| Crystal | Space group | Case | Method | Remark | Result |
|---|---|---|---|---|---|
| isomerization of the cyclic adsorbate cyclo[C(CHC)CHCHCHCH]* to ring-opened CHCHC(CHC)CHCH* on Co(0001) | - | - | rev-vdW-DF2 | - | d_TS(C–C) of the breaking bond 2.01 Å; absolute value of the transition-state imaginary frequency, frozen slab 401 cm⁻¹; total net Bader charge of the adsorbed species in the TS geometry -1.29 e; ZPE(TS) − ZPE(reactant state) -0.09 eV |
| Si–Si bond rupture on H₂O attack in aqueous medium (silicon represented by the cluster SiH(SiH3)F–SiH3) | - | associative route in pure H₂O, 3 explicit waters in addition to the reactants | ωB97M-V/C-PCM//B3LYP-D4 | this method missed its lab check | Δ‡G at 25 °C (greatest increase from the reactants or any preceding local minimum) 102.5 kJ/mol; log10 of the Eyring rate constant per bond (s⁻¹) in pure water at 25 °C -5.2 |
| Mo on the Al site at the (101)[010] symmetric tilt grain boundary in θ-CuAl2 | - | one impurity atom per 0.92 nm² | RPBE | not checked against measurements; a lower structure of the clean boundary exists | ΔW_sep per solute atom (Rice-Wang), solute at the most stable site of either fracture surface, negative for embrittlement 0.36 eV |
| the gas-phase reaction SiH2I2 + NH3 → SiH2I(NH2) + HI | - | - | ωB97M-V//PBE0-D3(BJ) | not checked against measurements; the barrier from the reactants' complex may be much higher | one-step activation enthalpy at 298 K relative to the separated reactants 17.2 kJ/mol; apparent Gibbs free energy barrier of the single step at 298 K and 1 bar, relative to infinitely separated reactants 60 kJ/mol; apparent Gibbs free energy barrier of the single step at 500 K and 1 bar, relative to infinitely separated reactants 90 kJ/mol; apparent Gibbs free energy barrier of the single step at 700 K and 1 bar, relative to infinitely separated reactants 120 kJ/mol |
| a free-standing (100) film of 8 cation layers cut from rock salt (Fm-3m) MgO | - | 2×2 cell, with 1 × (O replaced by 2 Cl) on each face per 35 Å² cell | one-shot HSE06 on r2SCAN+rVV10 orbitals and geometries | not checked against measurements | surface energy per unit area (mean of both faces, relative to the crystal and free HCl and H2O at 0 K) 0.85 J/m2; energy relative to the bulk rock salt (Fm-3m) phase and free HCl and H2O at 0 K 115.9 meV per cation; reaction energy relative to the bare film per O replaced by 2 Cl, consuming HCl and releasing H2O (negative if favorable) -0.290 eV; Δ(E_vac − E_VBM) relative to the bare film (bulk VBM, mean of the two faces) 3.15 eV |
| bare W(110) slab | - | (cyclopentadienyl)tris(dimethylamido)hafnium adsorbed on a full inhibitor layer of 1-hexyne (bound by BuCCH → C6H9* + ½ H2; 5.4 per nm²), less one molecule per cell,, 1.48 nm² periodic slab, gas held at 10 Pa | transition-state theory on rev-vdW-DF2//r2SCAN+rVV10 | not checked against measurements; with estimated vibrations | log10(θ) at adsorption-desorption equilibrium for the intact molecule, 250 °C, reactions ignored -11.2 |
| wurtzite Al0.75Sc0.25N with O on 6.25% of the anion sites and compensating vacancies on 2.08% of the cation sites | - | (0001) film at -1% biaxial strain, one quasi-random Al35Sc12N45O3 cell | DFT-r2SCAN | not checked against measurements | static relative permittivity ε_r normal to c at constant strain 8.76; static k value along c at fixed strain 11.17 |
| gaseous triethylantimony (SbEt3) | - | Sb atom (bonded to 3 C), single molecule in vacuum | r2SCAN on r2SCAN+rVV10 geometries | - | ground-state Bader charge of Sb 1.00 e; Bader charge on Sb in the core-hole state, including the charge of the hole 1.09 e |
| phenol adsorbed on bare α-Al2O3(0001) | - | adsorbed as the whole molecule, 0.73 per square nanometre | r2SCAN+rVV10 | - | total Bader charge summed over the adsorbate atoms, net of nuclear charge 0.02 e; ΔE_vac on adsorption -0.65 eV |
| Mo(PF3)5 adsorbed on Si-terminated hexagonal MoSi2(10-11) | - | - | optB88-vdW//rev-vdW-DF2 | the same calculation in rev-vdW-DF2 missed its lab check | E_f (vs. Mo(s), HF(g), PH3(g), H2(g)) -11.12 eV |
| gas-phase ligand exchange MoH2Cp2 + AlCl3 → MoH2CpCl + AlCpCl2 | - | - | ωB97M-V//ωB97X-D3(BJ) | not checked against measurements | enthalpy change from reactants to products at 298 K 179.3 kJ/mol; reaction free energy ΔG at 100 °C and 1 bar 161.5 kJ/mol; reaction free energy ΔG at 200 °C and 1 bar 156.9 kJ/mol; reaction free energy ΔG at 300 °C and 1 bar 152.4 kJ/mol; reaction free energy ΔG at 400 °C and 1 bar 147.9 kJ/mol |
| free-standing TiO2 in the rutile structure (P42/mnm, (101) slab, thickness = 6 cation layers) | - | 2×1 cell, with 1 × (O replaced by 2 F) on each face per 50 Å² cell | r2SCAN+rVV10 | not checked against measurements | mean cation–fluorine bond length for 1-fold coordinated surface fluorine 1.77 Å; average Bader charge q(F) at surface sites with 1 nearest-neighbour cation -0.61 e; average surface M–F_2c bond length 2.02 Å; average Bader charge on surface F atoms bonded to 2 cations -0.74 e; average surface M–O_2c bond length 1.82 Å; average Bader charge on surface O atoms bonded to 2 cations -1.07 e |
| the reaction HCHO* → HCO* + H* on Si-terminated TaSi2(10-12) | - | - | rev-vdW-DF2 | not checked against measurements; the surface itself rearranges | reaction energy for separately adsorbed reactants and products 0.39 eV |
| helium–nickel neutral-atom pair in isolation | - | lowest electronic state found, head-on collision, vs. center-of-mass energy | scalar-relativistic MP2 | not checked against measurements; less sure, as one determinant describes the pair poorly | distance of closest approach r_0 at E = 3 eV 1.187 Å |
| SiN(CH3)2* dissociation to N(CH3)2* + Si* at the (110) surface of molybdenum | - | - | r2SCAN+rVV10//rev-vdW-DF2 | not checked against measurements | reaction energy for separately adsorbed reactants and products -0.35 eV |
| wurtzite CdS | P63mc | interstitial Cl | DFT-HSE06 | a lower state may be missing; this method missed its lab check | (-1/+1) level relative to the valence band maximum 1.12 eV; (-1/+1) level's depth below the conduction band minimum 1.10 eV |
| SnFCl2⁺ + F dissociation pathway of isolated SnF2Cl2⁺ | - | - | ωB97M-V//ωB97X-D3(BJ) | not checked against measurements | D(0 K) 1.67 eV |
| amorphous In-Zn-O with In:Zn = 2:1 | - | Zn atom (bonded to 4 O; 2.60 Å from the defect) at interstitial H (charge -1; as a hydroxyl; nearest metals Zn at 2.6 Å, In at 2.7 Å, In at 2.8 Å, Zn at 2.9 Å and In at 3.1 Å) | DFT-r2SCAN | not checked against measurements; a learned potential made the glass; it may ionize in a larger cell; metals trap two of the electrons, and in HSE06 such forms are almost never as stable as charge +1; without the cell's charged background, about 0.2 eV higher per unit of positive charge; with the core hole its sign may differ | initial-state Zn 1s core-level shift (CLS) from the mean Zn binding energy in the defect-free film 0.40 eV; initial-state chemical shift of the Zn 1s XPS binding energy from the same atom's defect-free value 0.23 eV |
| the transition state of the gas-phase ligand exchange IrF6 + AlCl3 → IrClF5 + AlCl2F | - | quartet path | ωB97X-D3(BJ) | - | magnitude of ν_imag 102 cm⁻¹; r(F–Al) for the extra bond linking the two reactants 1.96 Å; Mayer bond index of the additional F–Al bond joining the two reactants 0.44; Hirshfeld fragment charge (first reactant) -0.12 e; spin density summed over the first reactant's atoms 2.01 |
| GeSi3 | #115 | barium-on-germanium substitution (BaGe), chemically ordered alloy | r2SCAN with HSE06 band edges | this method missed its lab check | (-1/0) level relative to the valence band maximum 0.60 eV; (-1/0) level's depth below the conduction band minimum 0.33 eV |
| NH3* dissociation to NH2* and H* on the Ru(0001) surface with 1.9 preadsorbed EtCp ligands per nm² | - | surface cell area 1.59 nm² | harmonic transition-state theory on optB88-vdW//rev-vdW-DF2 | the same calculation in rev-vdW-DF2 missed its lab check on clean surfaces' barriers | log10 of the rate constant of the forward reaction in s⁻¹ at 200 °C 3.1; log10 of the rate constant of the forward reaction in s⁻¹ at 300 °C 4.9; log10 of the rate constant of the forward reaction in s⁻¹ at 400 °C 6.1; log10(k_rev/s⁻¹) at 300 °C, per site at unit coverages 1.9; log10 of the reactive sticking coefficient at 300 °C, neglecting site blocking by the layer -4.6 |
| amorphous carbon-doped silicon oxide (SiCOH) with a methyl/Si molar ratio of one third (represented by Si30C10O55H30) | - | reaction Si-CH3 + NH3 → Si-NH2 + CH4 of one molecule with one Si-CH3 bond, average of 3 typical bonds | PBE0-D3(BJ) on r2SCAN+rVV10 geometries | the same calculation in r2SCAN+rVV10 missed its lab check on reaction energies; the glass is a bond-switching model | energy of reaction (referenced to the free gas and pristine glass, with the byproduct desorbed to the gas phase, negative when favorable) -0.60 eV |
| ZrO2 | #137 | tetragonal structure, in tension along [001], other stresses relaxed | HSE06 on r2SCAN geometries | past the first instability in r2SCAN; on a coarse k-mesh that may miss the band edges | bandgap at the r2SCAN peak stress 6.04 eV |
| Zr | #194 | Pb substituting for Zr at the I2 intrinsic stacking fault on (0001) | DFT-r2SCAN | this method missed its lab check | Δγ per 1% of sites (dilute random solution estimate) -23.6 mJ/m² |
| beryllium–chlorine neutral-atom pair in isolation | - | lowest state found, E(AB) − E(A) − E(B) | scalar-relativistic LDA | not checked against measurements | two-body interaction energy at 0.3 Å separation 765.6 eV; two-body interaction energy at 0.35 Å separation 537.4 eV; two-body interaction energy at 0.4 Å separation 384.9 eV; two-body interaction energy at 0.45 Å separation 281.6 eV; two-body interaction energy at 0.5 Å separation 210.7 eV; two-body interaction energy at 0.6 Å separation 126.8 eV |
| gaseous NiCp(OH)⁻ | - | doublet, anion of: (cyclopentadienyl)(hydroxo)nickel | ωB97X-D3(BJ) | - | zero-point energy E_ZP 2.567 eV |
| single Ni atom on free-standing graphene with a V_C monovacancy, 6% biaxial tensile strain | - | transition state for permeation through the layer | r2SCAN+rVV10 | the saddle is unconfirmed | d_⊥ from the sheet mid-plane 0.00 Å; net atomic charge of Ni from Bader analysis 0.61 e; Ni magnetic moment (Hirshfeld) 0.52 μ_B; net spin magnetization 2 μ_B; shortest Ni–C distance d_min 1.78 Å; E_def of the sheet 0.18 eV |
| gas-phase reaction [NbF5]2 → 2 NbF5 | - | - | ωB97M-V//PBE0-D3(BJ) | not checked against measurements | reaction enthalpy for dissociation at 298 K 93.3 kJ/mol; free energy change ΔG for the reaction at 298 K, 1 bar 42 kJ/mol; free energy change ΔG for the reaction at 500 K, 1 bar 5 kJ/mol; free energy change ΔG for the reaction at 700 K, 1 bar -30 kJ/mol |
| bixbyite In2O3 | - | oxygen-site vacancy (VO), charge +1, spin 1/2, about C1 symmetry, nucleus: In with 5 O at 2.08 to 2.19 Å, with the most spin | DFT-HSE06 | probably depends on the cell's size; the isotropic part lacks core polarization | isotropic hyperfine coupling constant a_iso for ¹¹⁵In 823 MHz; axial hyperfine parameter b for indium-115 (with A∥ = a + 2b) 17.2 MHz |
| product complex for the gas-phase ligand-exchange reaction ZrF4 + AlH3 → ZrHF3 + AlH2F | - | spin-zero state | PW6B95-D3(BJ)//ωB97X-D3(BJ) | not checked against measurements | enthalpy change from the free reactants at 298 K -107.4 kJ/mol |
| aqueous conversion of [WO2(H2PO4)(OH)(H2O)2] (distorted octahedral, singlet, ligand bound by 1 phosphoryl O, protonated at phosphoryl O ×2) to [WO2(H3PO4)(OH)2(H2O)] (octahedral, singlet, ligand bound by 1 phosphoryl O, protonated at phosphoryl O ×3) | - | balanced by liquid water; ligand, in any protonation state: phosphate | PBE0-D3(BJ)/SMD//B3LYP-D4 with no outer waters | not checked against measurements | change in standard Gibbs free energy at 25 °C 5.0 kJ/mol |
| substitutional Cl at the O site in low-density amorphous InGaZnO4 (ρ = 5.53 g/cm³) | - | - | DD-PBE0 | a learned potential made the glass; not checked against measurements; the sites that gave a value needn't be typical | standard deviation over sites of the reaction energy for filling the O vacancy from ½Cl2 (charge 0 when empty, +1 when filled, Fermi level at the CBM) 0.49 eV; standard deviation over sites of the reaction energy for filling the O vacancy from ½Cl2 (charge +2 when empty, +1 when filled, Fermi level at the CBM) 0.66 eV |